Computed values

| Formula | Symmetry | System | Functional | Remark | Result |
|---|---|---|---|---|---|
| orthorhombic LaYC4 (lanthanum yttrium carbide) | Cmmm | - | TPSS | doubtful: it includes the strain energy of another functional's geometry | energy of mixing ΔE_mix (reference states: YC2 and LaC2, both in space group I4/mmm) 46.11 meV/atom |
| tetragonal intermetallic Ca3MgAg2 | P4/mmm | - | BEEF-vdW | - | average DOS within approximately ±0.4 eV of the Fermi level 0.761 states/eV per atom |
| rhombohedral intermetallic Pd2CuSn4 | R-3m | +0.8% biaxial strain in the (10-10) plane | r²SCAN | - | average DOS within approximately ±0.2 eV of the Fermi level 0.356 states/eV per atom; strain energy 0.912 meV/atom; average in-plane stress (tensile positive) 0.892 GPa |
| tetragonal MgIn2Se4 (magnesium indium selenide) | I-42m | - | r2SCAN+D3(BJ) | - | calculated bandgap 1.55 eV |
| trigonal Cd2Hg4STe5 | P3m1 | +0.5% uniaxial strain along [1-100] | SOGGA | - | strain energy 0.054 meV/atom; uniaxial stress (+ tensile, − compressive) 0.145 GPa |
| tetragonal intermetallic Ni6Ga4MgAl | I4/mmm | - | BLYP | - | average DOS within approximately ±0.4 eV of the Fermi level 0.491 states/eV per atom |
| Ti3FeRh2 | P4/mmm | - | r²SCAN | - | modulus of rigidity (Hill average) 69.12 GPa; polycrystalline Young's modulus (Hill) 186.3 GPa; Voigt-Reuss-Hill Poisson ratio ν_VRH 0.348; longitudinal sound velocity vl (polycrystalline) 6.096 km/s; polycrystalline transverse sound velocity 2.946 km/s; θD^el 408.2 K |
| Mn6Bi3Se2S | C2/m | - | HSEsol | not the ground state | total magnetic moment per atom 2.31 Bohr magnetons per atom |
| triclinic MgIn2Se3S | P1 | - | PBEsol | - | conduction-band effective mass 0.16 m_e |
| orthorhombic Ag2CdHfSe2Te2 | Fmm2 | - | HSE06 | - | unit-cell parameter a 8.785 Å; lattice constant b 8.972 Å; c-axis lattice parameter 12.60 Å; density 6.152 g cm⁻³; mean nearest-neighbour distance 2.645 Å |
| HfPdCuIn | F-43m | - | PBEsol | - | B0 152 GPa |
| rhombohedral AgTaCl6 (silver tantalum chloride) | R-3 | +0.75% biaxial strain in the (0001) plane | HSE06 | - | unit-cell parameter a 6.552 Å; c-axis lattice parameter 17.52 Å; density 3.836 g cm⁻³; mean nearest-neighbour distance 2.411 Å; minimum first-shell distance around Cl 2.355 Å; longest Cl bond length in the first coordination shell 2.355 Å |